At the r2SCAN meta-GGA level, the Σ29 (730)[001] symmetric tilt grain boundary in bcc Fe (remark: not checked against measurements; r2SCAN probably overstates its magnetism) shows a work of separation to the crystal's plain, relaxed faces of 3.48 J/m². At the r2SCAN meta-GGA level, the Σ73 (11 -3 4)[11-2] symmetric tilt grain boundary in bcc Ta (remark: not checked against measurements; a lower structure may exist; may depend on the cell's size) shows a work of separation to the crystal's plain, relaxed faces of 4.45 J/m². At the r2SCAN meta-GGA level, the Σ21 (4-21)[11-2] symmetric tilt grain boundary in rock-salt ZrN (remark: not checked against measurements) shows a work of separation to the crystal's plain, relaxed faces of 2.64 J/m² and a work of cleaving the perfect crystal on the boundary's planes of 4.78 J/m². According to r2SCAN meta-GGA, fcc Rh Σ3 (33-1)/(1 1 13) [1-10] asymmetric tilt grain boundary (remark: not checked against measurements) has a work of separation to the crystal's plain, relaxed faces of 4.17 J/m² and a work of cleaving the perfect crystal on the boundary's planes of 5.28 J/m².